Hf0.5Zr0.5O2 in the antipolar Pbca structure, dual-substituted on the cation sublattice with 3.12% Sr and 6.25% Ta, fully relaxed, single Zr15Hf14Ta2SrO64 SQS / r²SCAN+rVV10 (remark: not checked against measurements) / relative energy (polar Pca2_1 phase = 0) -17.8 meV per formula unit
tetragonal (P42/nmc) HfO2 co-doped with 3.12 at.% Sc and 3.12 at.% P (cation basis), fully relaxed, single Hf30ScPO64 SQS / DFT (r2SCAN) (remark: the same calculation in r2SCAN+rVV10 missed its lab check) / relative energy (polar Pca2_1 phase = 0) 0.2 meV per formula unit
monoclinic (P21/c) HfO2 with Ba on 6.25% of the cation sites and W on 6.25% of the cation sites, stress-free, one quasi-random Hf28Ba2W2O64 cell / r²SCAN+rVV10 (remark: not checked against measurements) / relative energy (polar Pca2_1 phase = 0) -20.7 meV per formula unit
Ca-doped antipolar o-HfO2 (Pbca), Ca on 3.12% of cation sites, 1.56% compensating and 3.12% uncompensated V_O as fractions of O sites, fully relaxed, single Hf31CaO61 SQS / DFT (PBEsol) (remark: not checked against measurements) / relative energy (polar Pca2_1 phase = 0) -13.4 meV per formula unit
Hf0.5Zr0.5O2:La,W (6.25 and 3.12 cat%, respectively) in the monoclinic P21/c phase, fully relaxed, single Zr15Hf14La2WO64 SQS / HSE06 on r²SCAN+rVV10 geometries (remark: not checked against measurements) / relative energy (polar Pca2_1 phase = 0) -43.0 meV per formula unit
P21/c monoclinic phase of Hf0.25Zr0.75O2 with Sc dopants at 12.5% of cation sites and charge-neutralizing O vacancies at 3.12% of sites, fully relaxed, single Zr21Hf7Sc4O62 SQS / r²SCAN+rVV10 (remark: not checked against measurements) / relative energy (polar Pca2_1 phase = 0) -32.5 meV per formula unit
HfO2:Sc,V (9.38 and 9.38 cat%, respectively) in the monoclinic P21/c phase, fully relaxed, single Hf26Sc3V3O64 SQS / HSE06 on r²SCAN+rVV10 geometries (remark: not checked against measurements) / relative energy (polar Pca2_1 phase = 0) -54.6 meV per formula unit
monoclinic (P21/c) ZrO2 with Mg on 6.25% of the cation sites and Mo on 6.25% of the cation sites, stress-free, one quasi-random Zr28Mg2Mo2O64 cell / HSE06 on r²SCAN+rVV10 geometries (remark: not checked against measurements) / relative energy (polar Pca2_1 phase = 0) -50.9 meV per formula unit
tetragonal (P42/nmc) ZrO2 co-doped with 3.12 at.% Mg and 6.25 at.% Ta (cation basis), fully relaxed, single Zr29Ta2MgO64 SQS / HSE06 on r²SCAN+rVV10 geometries (remark: the same calculation in r2SCAN+rVV10 missed its lab check) / relative energy (polar Pca2_1 phase = 0) 30.5 meV per formula unit
P21/c monoclinic phase of Hf0.75Zr0.25O2 with Sc dopants at 12.5% of cation sites and charge-neutralizing O vacancies at 3.12% of sites, fully relaxed, single Hf21Zr7Sc4O62 SQS / HSE06 on r²SCAN+rVV10 geometries (remark: not checked against measurements) / relative energy (polar Pca2_1 phase = 0) -62.9 meV per formula unit
tetragonal (P42/nmc) Hf0.5Zr0.5O2 with Mg on 6.25% of the cation sites and Ta on 12.5% of the cation sites, stress-free, one quasi-random Hf13Zr13Ta4Mg2O64 cell / DFT (r2SCAN) (remark: the same calculation in r2SCAN+rVV10 missed its lab check; the tetragonal cell is distorted, and is tetragonal only on average) / relative energy (polar Pca2_1 phase = 0) 39.8 meV per formula unit
antipolar orthorhombic (Pbca) HfO2 with La on 12.5% of the cation sites and compensating vacancies on 3.12% of the O sites, with the dopants filling adjacent cation planes in turn, normal to the polar phase's c axis, stress-free, Hf28La4O62 cell / DFT (r2SCAN) (remark: not checked against measurements; the polar phase is strongly distorted) / relative energy (polar Pca2_1 phase = 0) -15.3 meV per formula unit
antipolar orthorhombic (Pbca) HfO2 with S on 6.25% of the anion sites, σ = 0, Hf32O60S4 supercell / DFT (LDA) (remark: not checked against measurements) / relative energy (polar Pca2_1 phase = 0) -32.4 meV per formula unit
monoclinic (P21/c) HfO2 with Y on 6.25% of cation sites and H on 3.12% of anion sites, fully relaxed, single Hf30Y2O62H2 SQS / DFT (r2SCAN) (remark: not checked against measurements) / relative energy (polar Pca2_1 phase = 0) -53.5 meV per formula unit
Hf0.5Zr0.5O2 in the antipolar Pbca structure, dual-substituted on the cation sublattice with 6.25% Y and 6.25% P, fully relaxed, single Hf14Zr14Y2P2O64 SQS / DFT (r2SCAN) (remark: not checked against measurements) / relative energy (polar Pca2_1 phase = 0) 17.2 meV per formula unit
gallium- and vanadium-codoped HfO2, space group Pbcn (No. 60), cation-site fractions 9.38% Ga and 9.38% V, fully relaxed, single Hf26Ga3V3O64 SQS / r²SCAN+rVV10 (remark: not checked against measurements) / relative energy (polar Pca2_1 phase = 0) 2.1 meV per formula unit